Calculated properties

non-crystalline In–Ga–Zn oxide with [In]:[Ga]:[Zn] = 5:1:3, Zn atom (bonded to 5 O at 1.98 to 2.30 Å), defect-free, quenched sample 1 / LAK on r²SCAN geometries (remark: such values missed their lab check; a learned potential made the glass) / nuclear quadrupole coupling constant C_Q of ⁶⁷Zn: 18.5 MHz
a-InZnO (In:Zn = 1:5), Zn atom (bonded to 4 O; to 5 O without the defect; 2.65 Å from the defect) at interstitial H (charge -1; as a hydroxyl; nearest metals Zn at 2.4 Å, Zn at 2.5 Å, Zn at 2.5 Å, Zn at 2.6 Å and Zn at 2.7 Å) / HSE06 on r²SCAN geometries (remark: such values missed their lab check; a learned potential made the glass; metals trap two of the electrons, and in HSE06 such forms are almost never as stable as charge +1; includes a lasting rearrangement of the glass) / nuclear quadrupole coupling constant C_Q of ⁶⁷Zn: 17.1 MHz
a-InZnO (In:Zn = 1:2), Zn atom (bonded to 4 O and 1 H; to 5 O without the defect; 2.06 Å from the defect) at an O vacancy holding one H (charge +1; as H on metal; the missing O was bonded to 2 In and 2 Zn; nearest metals Zn at 2.0 Å, Zn at 2.1 Å, In at 2.1 Å, In at 2.4 Å and Zn at 3.4 Å) / HSE06 on r²SCAN geometries (remark: such values missed their lab check; a learned potential made the glass) / nuclear quadrupole coupling constant C_Q of ⁶⁷Zn: 24.8 MHz
a-InZnO (In:Zn = 1:3), Zn atom (bonded to 4 O at 1.90 to 2.11 Å), defect-free, quenched sample 3 / DFT (r2SCAN) (remark: such values missed their lab check; a learned potential made the glass) / nuclear quadrupole coupling constant C_Q of ⁶⁷Zn: 21.4 MHz / quadrupole asymmetry parameter η: 0.61
non-crystalline In–Ga–Zn oxide with [In]:[Ga]:[Zn] = 2:2:1, Zn atom (bonded to 4 O; 3.15 Å from the defect) at interstitial H (charge -1; as H on metal; nearest metals In at 1.9 Å, In at 2.0 Å, Zn at 2.5 Å, Ga at 2.7 Å and Zn at 3.1 Å) / DFT (r2SCAN) (remark: such values missed their lab check; a learned potential made the glass; usually not the lowest form at this charge; includes a lasting rearrangement of the glass) / nuclear quadrupole coupling constant C_Q of ⁶⁷Zn: 20.2 MHz / quadrupole asymmetry parameter η: 0.71
InGaZnO₄ (amorphous), Zn atom (bonded to 4 O; 3.31 Å from the defect) at an O vacancy (charge 0; the missing O was bonded to 2 In, 1 Ga and 1 Zn; nearest metals In at 2.1 Å, Zn at 2.2 Å, In at 2.3 Å, Ga at 2.4 Å and Zn at 3.3 Å) / DFT (r2SCAN) (remark: such values missed their lab check; a learned potential made the glass) / nuclear quadrupole coupling constant C_Q of ⁶⁷Zn: 21.9 MHz / quadrupole asymmetry parameter η: 0.76
non-crystalline In–Ga–Zn oxide with [In]:[Ga]:[Zn] = 1:3:6, Zn atom (with a share of the trapped electrons; neighbours O at 1.94, 2.02 and 2.49 Å; nearest metal Zn at 2.49 Å; 4.71 Å from the defect) at an O vacancy holding one H (charge -1; as H on metal; the missing O was bonded to 1 In and 2 Zn; nearest metals Zn at 1.8 Å, In at 2.1 Å, Zn at 2.8 Å, Zn at 2.8 Å and Zn at 3.0 Å) / DFT (r2SCAN) (remark: such values missed their lab check; a learned potential made the glass; it may ionize in a larger cell; metals trap two of the electrons, and in HSE06 such forms are almost never as stable as charge +1) / nuclear quadrupole coupling constant C_Q of ⁶⁷Zn: 34.7 MHz / quadrupole asymmetry parameter η: 0.47
non-crystalline In–Ga–Zn oxide with [In]:[Ga]:[Zn] = 5:1:6, Zn atom (bonded to 5 O; 3.40 Å from the defect) at interstitial H (charge +1; as a hydroxyl; nearest metals Zn at 2.6 Å, Ga at 2.7 Å, Zn at 2.8 Å, Zn at 2.8 Å and In at 2.9 Å) / HSE06 on r²SCAN geometries (remark: such values missed their lab check; a learned potential made the glass) / nuclear quadrupole coupling constant C_Q of ⁶⁷Zn: 9.2 MHz
non-crystalline In–Ga–Zn oxide with [In]:[Ga]:[Zn] = 1:1:2, Zn atom (bonded to 4 O at 1.92 to 2.09 Å), defect-free, quenched sample 5 / HSE06 on r²SCAN geometries (remark: such values missed their lab check; a learned potential made the glass; the sign means little, as η is near 1) / nuclear quadrupole coupling constant C_Q of ⁶⁷Zn: -14.8 MHz
non-crystalline In–Ga–Zn oxide with [In]:[Ga]:[Zn] = 2:1:2, Zn atom (bonded to 4 O; 3.95 Å from the defect) at interstitial H (charge -1; as H on metal; nearest metals In at 1.9 Å, In at 2.0 Å, Zn at 3.1 Å, Zn at 3.3 Å and Zn at 3.5 Å) / HSE06 on r²SCAN geometries (remark: such values missed their lab check; a learned potential made the glass; usually not the lowest form at this charge; includes a lasting rearrangement of the glass; the sign means little, as η is near 1) / nuclear quadrupole coupling constant C_Q of ⁶⁷Zn: 17.1 MHz
a-GaZnO (Ga:Zn = 2:1), Zn atom (bonded to 4 O at 1.92 to 2.09 Å), defect-free, quenched sample 1 / HSE06 on r²SCAN geometries (remark: such values missed their lab check; a learned potential made the glass) / nuclear quadrupole coupling constant C_Q of ⁶⁷Zn: 25.2 MHz
amorphous In-Ga-Zn oxide (In:Ga:Zn = 1:1:4), Zn atom (neighbours O at 1.92, 1.96 and 1.98 Å; H at 1.68 Å; nearest metal Zn at 2.89 Å; 1.68 Å from the defect) at an O vacancy holding one H (charge -1; as H on metal; the missing O was bonded to 1 In and 2 Zn; nearest metals Zn at 1.9 Å, Zn at 1.9 Å, In at 2.5 Å, Zn at 3.0 Å and Ga at 3.1 Å) / HSE06 on r²SCAN geometries (remark: such values missed their lab check; a learned potential made the glass; metals trap two of the electrons, and in HSE06 such forms are almost never as stable as charge +1; includes a lasting rearrangement of the glass) / nuclear quadrupole coupling constant C_Q of ⁶⁷Zn: 7.0 MHz / quadrupole asymmetry parameter η: 0.06